Computed values

* HfZr₂SiC₄ (P3m1, #156), biaxially strained by +1.5% in the (112̄0) plane: DFT-PBEsol (remark: without LO-TO splitting) highest phonon wavenumber at q = 0 (without LO–TO splitting) 730 cm⁻¹